Simulation summary

HSE06 gives the (010) face of orthorhombic RbNbS3 [Cmc21] (12.2 Å thick film) a calculated Eg of 0.49 eV.
GW (G0W0@r2SCAN) predicts that trigonal MgPbSnSe3 [P3m1] has a calculated largest eigenvalue gap in the neighborhood of the Fermi level of 0.324 eV and a calculated HOMO-LUMO energy gap ΔEHL of 0.324 eV.
r2SCAN gives the (100) face of orthorhombic TiTaNbMo6 [Fmm2] (9.1 Å thick film) a mean distance to the closest neighbouring atom of 2.692 angstrom, a film thickness (nucleus to nucleus) of 6.950 angstrom and a minimum nearest-neighbour distance of 2.649 angstrom.
rigid-ion Morse (force field) predicts that monoclinic Zr3TiSi4O16 [C2] has an elastic Debye temperature θD of 721.3 K.
HSE06 predicts that a substitutional Pb impurity at the Sb site (5-fold site) in orthorhombic LaCu2Sb2 [Cmme] (1 of 12 replaced) has a near-Fermi-level density of states (DOS, window half-width ≈ 0.4 eV) of 0.198 states/eV per atom.
PET-OMat-S (machine-learned potential) predicts that a neutral Cu vacancy defect (site 2 of 5) in monoclinic AuCu7Sn8 [P2/m] (32 atoms per supercell, pure elements as reference) has a ΔEf of 0.52 eV.
HISS gives a substitutional vanadium impurity at the Mo site (next to 6 S) in orthorhombic Mo3ReS6Se2 [Imm2] (1 of 6 replaced) a near-Fermi-level density of states (DOS, window half-width ≈ 0.4 eV) of 0.103 states/eV per atom.
PET-OMAD-S (machine-learned potential) predicts that Ga substituting for B (site 3 of 4) in FeCo2NiB4 [Pm] (1 in 16) has an energy of substitution of 2.71 eV.
r2SCAN predicts that a neutral Ge vacancy in Mg2GeO4 [Fddd] (28-atom cell) has a calculated largest eigenvalue gap in the neighborhood of the Fermi level of 1.903 eV and a calculated HOMO-LUMO energy gap ΔEHL of 0.151 eV. Experiment gives Mg2GeO4 (spinel, Fd-3m) an optical gap of 5.1 eV (film, spectroscopic ellipsometry).
HSE06 predicts that a substitutional Sb impurity at the Po site (site 2 of 2) in hexagonal Cs3PoSe [P-6] (1 of 6 replaced) (remark: doubtful) has a calculated largest eigenvalue gap in the neighborhood of the Fermi level of 0.984 eV.
SG4 predicts that the (11-20) face of trigonal PtNi3Al6 [P3m1] (8.1 Å thick film) has a vacuum work function of 4.66 eV.
mBEEF gives a neutral vanadium vacancy defect (site 1 of 3) in orthorhombic V5Cr [Cmmm] (24-atom cell, Cr-rich growth conditions) (remark: doubtful: it includes the strain energy of another functional's geometry) a ΔEf of 3.65 eV.